| Compound | Space group | Functional | Result |
|---|---|---|---|
| ThNi₂Sn₂ | P4/nmm | r²SCAN | Th 6d projected DOS at the Fermi level (states/eV per Th atom) 0.47; Th 5f projected DOS at the Fermi level (states/eV per Th atom) 0.23; Ni 3d projected DOS at the Fermi level (states/eV per Ni atom) 0.42; Sn 5s projected DOS at the Fermi level (states/eV per Sn atom) 0.036; Sn 5p projected DOS at the Fermi level (states/eV per Sn atom) 0.25 |
| Ag₂AuTe₃ | Immm | r²SCAN | Ag 4d projected DOS at the Fermi level (states/eV per Ag atom) 0.13; Au 5d projected DOS at the Fermi level (states/eV per Au atom) 0.22; Te 5s projected DOS at the Fermi level (states/eV per Te atom) 0.013; Te 5p projected DOS at the Fermi level (states/eV per Te atom) 0.71 |
| AuTi5N4 | R-3m | r²SCAN | Au 5d projected DOS at the Fermi level (states/eV per Au atom) 0.15; Ti 3d projected DOS at the Fermi level (states/eV per Ti atom) 1.01; N 2p projected DOS at the Fermi level (states/eV per N atom) 0.15 |
| Ba₃AgIn₂ | Cmmm | r²SCAN | Ba 5d projected DOS at the Fermi level (states/eV per Ba atom) 0.50; Ag 4d projected DOS at the Fermi level (states/eV per Ag atom) 0.016; In 5s projected DOS at the Fermi level (states/eV per In atom) 0.039; In 5p projected DOS at the Fermi level (states/eV per In atom) 0.45 |
| Sm₂ReC₂ | Pnma | r²SCAN | Sm 5d projected DOS at the Fermi level (states/eV per Sm atom) 0.44; Re 5d projected DOS at the Fermi level (states/eV per Re atom) 0.47; C 2p projected DOS at the Fermi level (states/eV per C atom) 0.13 |
| La₃ZnGe | P1̄ | r²SCAN | La 5d projected DOS at the Fermi level (states/eV per La atom) 0.92; La 4f projected DOS at the Fermi level (states/eV per La atom) 0.094; Zn 3d projected DOS at the Fermi level (states/eV per Zn atom) 0.012; Ge 4s projected DOS at the Fermi level (states/eV per Ge atom) 0.016; Ge 4p projected DOS at the Fermi level (states/eV per Ge atom) 0.24 |
| CePtGe | Pmmn | r²SCAN | Ce 5d projected DOS at the Fermi level (states/eV per Ce atom) 0.25; Ce 4f projected DOS at the Fermi level (states/eV per Ce atom) 1.71; Pt 5d projected DOS at the Fermi level (states/eV per Pt atom) 0.12; Ge 4s projected DOS at the Fermi level (states/eV per Ge atom) 0.010; Ge 4p projected DOS at the Fermi level (states/eV per Ge atom) 0.20 |
| NiPdCuZn | F4̄3m | r²SCAN | Ni 3d projected DOS at the Fermi level (states/eV per Ni atom) 0.26; Pd 4d projected DOS at the Fermi level (states/eV per Pd atom) 0.086; Cu 3d projected DOS at the Fermi level (states/eV per Cu atom) 0.10; Zn 3d projected DOS at the Fermi level (states/eV per Zn atom) 0.008 |
| ZrCrSi₂ | Pbam | r²SCAN | Zr 4d projected DOS at the Fermi level (states/eV per Zr atom) 0.55; Cr 3d projected DOS at the Fermi level (states/eV per Cr atom) 0.80; Si 3p projected DOS at the Fermi level (states/eV per Si atom) 0.12 |
| ScNiRuZn | F4̄3m | r²SCAN | Sc 3d projected DOS at the Fermi level (states/eV per Sc atom) 0.45; Ni 3d projected DOS at the Fermi level (states/eV per Ni atom) 0.51; Ru 4d projected DOS at the Fermi level (states/eV per Ru atom) 0.96; Zn 3d projected DOS at the Fermi level (states/eV per Zn atom) 0.018 |
| Ca₂Pt₆B | Fm3̄m | r²SCAN | Ca 3d projected DOS at the Fermi level (states/eV per Ca atom) 0.10; Pt 5d projected DOS at the Fermi level (states/eV per Pt atom) 0.53; B 2p projected DOS at the Fermi level (states/eV per B atom) 0.12 |
| Cu₃Al₁₄S₂₄ | Cm | r²SCAN | Cu 3d projected DOS at the Fermi level (states/eV per Cu atom) 0.87; Al 3p projected DOS at the Fermi level (states/eV per Al atom) 0.011; S 3p projected DOS at the Fermi level (states/eV per S atom) 0.22 |
| La₂PtAl | Amm2 | r²SCAN | La 5d projected DOS at the Fermi level (states/eV per La atom) 1.15; La 4f projected DOS at the Fermi level (states/eV per La atom) 0.12; Pt 5d projected DOS at the Fermi level (states/eV per Pt atom) 0.23; Al 3p projected DOS at the Fermi level (states/eV per Al atom) 0.86 |
| Ti₃Rh₂Zn | P4/mmm | r²SCAN | Ti 3d projected DOS at the Fermi level (states/eV per Ti atom) 1.21; Rh 4d projected DOS at the Fermi level (states/eV per Rh atom) 0.69; Zn 3d projected DOS at the Fermi level (states/eV per Zn atom) 0.017 |
| Y₄SnCBi | Cmcm | r²SCAN | Y 4d projected DOS at the Fermi level (states/eV per Y atom) 0.91; Sn 5s projected DOS at the Fermi level (states/eV per Sn atom) 0.010; Sn 5p projected DOS at the Fermi level (states/eV per Sn atom) 0.099; C 2p projected DOS at the Fermi level (states/eV per C atom) 0.060; Bi 6s projected DOS at the Fermi level (states/eV per Bi atom) 0.009; Bi 6p projected DOS at the Fermi level (states/eV per Bi atom) 0.052 |
| FeTa2Se6 | C2/m | r2SCAN+rVV10 | Fe 3d projected DOS at the Fermi level (states/eV per Fe atom) 0.43; Ta 5d projected DOS at the Fermi level (states/eV per Ta atom) 0.22; Se 4p projected DOS at the Fermi level (states/eV per Se atom) 0.093 |